Formula, Symmetry, System, Method, Remark, Result
indium bismuth telluride In2BiTe, "Cmcm, orthorhombic", "(001) face, thickness t = 12.3 Å", r2SCAN+D4, -, ionization energy 4.1 eV
CuMn2Sn2 intermetallic, "P2/c, monoclinic", -, r2SCAN+rVV10, -, density of states within about 0.4 eV of the Fermi level 0.528 states/eV per atom; spin polarisation near the Fermi level -30.37 %; largest spin moment on one atom 3.596 μB
sodium lanthanum thallium telluride NaLa2TlTe4, "P2/m, monoclinic", "neutral vacant thallium site (Va(Tl)), 32-atom supercell, referenced to the pure elements", hybrid DFT (HSE06), doubtful: it includes the strain energy of another functional's geometry, defect formation energy 1.7 eV
CaRuO4, I41, -, AM05, -, largest spin moment on one atom 0.928 μB
CuPS, "Pnma, orthorhombic", "(010) face, thickness t = 5.3 Å", DFT (r2SCAN), -, electron affinity 3.6 eV
WIr3 intermetallic, "Pmmn, orthorhombic", "(100) face, thickness t = 8.7 Å", DFT (PBEsol), -, density of states within about 0.2 eV of the Fermi level 0.768 states/eV per atom
Cu2B2S3Se, "C2, monoclinic", "phosphorus on the sulfur site (P(S)) (site 2 of 2), 1 out of 12", DFT (r2SCAN), -, lattice constant a 10.45 Å; lattice constant b 5.006 Å; lattice constant c 5.138 Å; mean distance from the doped site to its 2 nearest neighbours 1.955 Å; change in volume per atom 0.286 %
As4TeS5, "Cm, monoclinic", -, DFT-LDA, doubtful: it includes the strain energy of another functional's geometry, energy of formation -0.2 eV/atom
Zr2CSi, "Pmn21, orthorhombic", -, DFT (PBEsol), -, volume 15 Å³/atom
tetragonal yttrium dicarbide, -, "(001) face, thickness t = 12.3 Å", r2SCAN+rVV10, -, density of states within about 0.2 eV of the Fermi level 0.272 states/eV per atom
TiRu5Al4 intermetallic, "P4/mmm, tetragonal", -, OFR2, -, calculated band gap 0.0 eV
RuIrNi2Al4 intermetallic, "R-3m, rhombohedral", "(11-20) face, thickness t = 10.4 Å", DFT (PBEsol), doubtful, density of states within about 0.2 eV of the Fermi level 0.446 states/eV per atom
Rb2ZrCl4Br2, "I4/m, tetragonal", -, DFT (PBEsol), doubtful, mean electron mass 1.84 m_e
In2Ga2BAs5, Cm, "(010) surface, 5.9 Å film", DFT (r2SCAN), -, ionization energy 5.2 eV
Sn3Ge6Si14P, "P1, triclinic", dopant pair: middle, DFT (PBEsol), -, interaction energy of the pair (negative for attraction) 0.532 eV
lanthanum rhodium germanide LaRhGe, "C2/m, monoclinic", -, hybrid DFT (HSE06), -, calculated band gap 0.0 eV